## BaCaBiBr (space group R-3m)
SevenNet-0 (machine-learned potential) results
atomic volume: 40.6 A^3/atom

## C$_{16}$H$_{28}$N$_{2}$O$_{2}$Hg (space group C2, monoclinic)
HSE06+D3 results
atomic volume: 8.8 A^3/atom